MgLaNi2P2 (P-3m1); PET-OMat-S (machine-learned potential); energy of formation -0.90 eV/atom
Zr3AlN (Cmcm), substitutional Sc impurity at the Zr site (Sc(Zr)) (15-fold site), substituted fraction x = 1/18; DFT-r2SCAN; density of states within about 0.4 eV of the Fermi level 0.563 states/eV per atom
La2Ir2ZnPd (C2/m); DFT-PBEsol; volume 18.7 Å³/atom
Al3GaSb3As (R3m); DFT-PBEsol (remark: doubtful: the gap is so narrow that the bands may be inverted); mean electron mass 0.12 m_e
Sr3BeN2O (P4/mmm), (110)-oriented surface, 13.2 Å thick layer; DFT (LDA); ionization energy 3.15 eV
Mn2AlSi (I4/mmm); DFT-PBEsol (remark: without LO-TO splitting); top optical phonon 394 cm-1
Nb3Mo3SnGe (R3), neutral N interstitial, 32-atom cell, from the pure elements; DFT-r2SCAN; defect formation energy 0.70 eV
Sb2SSeTe, Ge substituting for Sb (site 4 of 6) in a sheet, 1 in 18; DFT-HSE06; theoretical gap between filled and empty levels 0.000 eV